{"compound": "a-InGaZnO4 at a low density of 5.24 g/cm³", "system": "O atom (bonded to 2 Ga and 1 Zn; 2.91 Å from the defect) at an O vacancy holding two H (charge 0; as two H on metals; the missing O was bonded to 2 Ga and 2 Zn; nearest metals Ga at 1.8 Å, Zn at 2.1 Å, Ga at 2.7 Å, Zn at 2.7 Å and Zn at 3.6 Å)", "method": "HSE06 on r2SCAN geometries", "remark": "such values missed their lab check; a learned potential made the glass; includes a lasting rearrangement of the glass", "quadrupole coupling C_Q of ¹⁷O [MHz]": 5.66}